When Ag6CrO5 (Cmcm) is calculated with PBE+U, the maximum spin magnetic moment on a single atom is 2.430 Bohr magnetons.
When Cu2CdSnO4 (P312) (+2% biaxial strain in the (10-10) plane) is calculated with LDA, the electronic DOS in a window of about ±0.4 eV centered on the Fermi energy is 0.193 states/eV per atom.
When BaCaNb2O6 (P4/mmm) (-4.5% biaxial strain in the (001) plane) is calculated with revPBE, the theoretical band gap is 0.0 eV.
We ran PBEsol on Ta3W2C5 (R-3m) (+5.4% shear strain between [1-100] and [11-20]) and found that its mean distance to the closest neighbouring atom is 2.160 Å, its d_min(C–first shell) is 2.135 Å and its d_max from C to its first coordination shell is 2.256 Å.
We ran PBE on Mg2PBr (P3m1) (-3.6% biaxial strain in the (0001) plane) and found that its V/N is 22 Å³/atom.
When hexagonal-diamond Ge (P63/mmc) is calculated with HSE06, the theoretical band gap is 0.3 eV.
When BiSbSeTe2 (Imm2) is calculated with PBE, the electronic DOS in a window of about ±0.2 eV centered on the Fermi energy is 0.648 states/eV per atom.
We ran SevenNet-l3i5 (machine-learned potential) on In3Cu5O4 (C2) and found that its lowest zone-center optical phonon frequency (negative if imaginary) is -42.77 1/cm.
When a freestanding sheet of AgInI2 is calculated with HSE06@PBE, the conduction band minimum below the vacuum level is 3.2 eV.
We ran PBE0@PBE on Ge4SSe2Te (Pm) (-3% uniaxial strain along [010], other dimensions held) and found that its theoretical minimum direct band gap is 1.772 eV.
We ran revTPSS on Na4FeO3 (Cc) (-1% uniaxial strain along [001]) and found that its maximum spin magnetic moment on a single atom is 3.358 Bohr magnetons.
When ScPO4 (I-4) is calculated with PBE (remark: doubtful), the harmonic average of the effective mass of holes over crystal directions is 2.071 m_0.
We ran PET-OMat-S (machine-learned potential) on NiAuZn2Ge2 (R3m) and found that its lowest zone-center optical phonon frequency (negative if imaginary) is 45.34 1/cm.
We ran LDA on MgO (Fm-3m) and found that its highest phonon frequency at q = 0 for the cell used in the calculation is 580.0 1/cm.
We ran PBEsol on Sr3Si2P4 (C2/c) and found that its harmonic average of the effective mass of holes over crystal directions is 1.712 m_0, its shear modulus (VRH average) is 33.85 GPa, its polycrystalline Young's modulus (Hill) is 83.39 GPa, its Poisson's ratio ν_H in the Hill approximation is 0.232 and its aggregate compressional wave velocity V_P is 5.374 km s⁻¹.
We ran PBE on marcasite-type RuAs2 (Pnnm) (+3% biaxial strain in the (001) plane) and found that its d_max from Ru to its first coordination shell is 2.539 Å and its out-of-plane strain normal to (001) is -1.405 %.
When a freestanding sheet of ordered MoSe1.75S0.25 (+1% biaxial strain in its plane) is calculated with PBE, the harmonic average of the effective mass of holes over crystal directions is 0.610 m_0.
When Na2HCl (R-3m) (-0.8% biaxial strain in the (0001) plane) is calculated with PBEsol, the out-of-plane strain normal to (0001) is 0.465 %.
When W2TaN3 (P-6m2) is calculated with rSCAN, the electronic DOS in a window of about ±0.2 eV centered on the Fermi energy is 0.442 states/eV per atom.
When a freestanding sheet of ordered Hf0.5Zr0.5Se2 (+1% uniaxial strain along a shortest lattice vector) is calculated with LDA, the conduction band minimum below the vacuum level is 5.4 eV.
We ran PET-MAD-S 1.6 (machine-learned potential) on a freestanding sheet of SnSSe (+1.6% biaxial strain in its plane) and found that its lowest zone-center optical phonon frequency (negative if imaginary) is 131.7 1/cm.
When BeGa2P2S (P-6m2) is calculated with SevenNet-0 (machine-learned potential), the E_f is -0.1 eV atom⁻¹.
We ran PBEsol on SnSi2 (C2/m) and found that its cell length a is 17.74 Å, its unit-cell parameter b is 3.997 Å, its lattice parameter c is 8.307 Å, its density ρ is 4.049 g/cc, its mean distance to the closest neighbouring atom is 2.437 Å and its lattice angle β of the conventional cell is 103.1 °.
When RuCuAl12 (Amm2) (at 5 GPa) is calculated with PBE, the electronic DOS in a window of about ±0.4 eV centered on the Fermi energy is 0.406 states/eV per atom.
When InGaAlN3 (Cm) (Cm order with 57% unlike pairs) is calculated with PBE, the V/N is 13 Å³/atom.
When ordered AlP0.5As0.5 (R3m) (on the lattice of Ga2PAs) is calculated with PET-OMat-S+D3(BJ) (machine-learned potential), the C44 is 37.53 GPa, the Poisson's ratio ν_H in the Hill approximation is 0.274, the aggregate compressional wave velocity V_P is 6.668 km s⁻¹, the polycrystalline transverse sound velocity is 3.720 km s⁻¹ and the elastic Debye temperature θ_D is 443.3 K.
We ran SevenNet-0 (machine-learned potential) on PbSi5C4Ge2 (P3m1) and found that its E_f is 0.4 eV atom⁻¹.
When VPtTe4 (P2/m) is calculated with PBE, the magnetic moment is 0.3 μB per atom.
We ran rSCAN on EuGe2-type CaSi2 (P-3m1) and found that its electronic DOS in a window of about ±0.2 eV centered on the Fermi energy is 0.157 states/eV per atom and its Fermi-surface average of v_F is 6.467 10⁵ m/s.
We ran PBE+D3 on trigonal tellurium (P3_121) (+1% uniaxial strain along [11-20]) and found that its lowest zone-center optical phonon frequency (negative if imaginary) is 78.59 1/cm.
We ran PBEsol on Co3InN (Pm-3m) and found that its E_f is -0.2 eV atom⁻¹.
When GaAlN2 (P3m1) (-1.5% uniaxial strain along [0001]) is calculated with PBE, the cell length a is 3.183 Å, the lattice parameter c is 5.069 Å, the density ρ is 4.658 g/cc, the mean distance to the closest neighbouring atom is 1.915 Å, the d_min(N–first shell) is 1.897 Å and the d_max from N to its first coordination shell is 1.971 Å.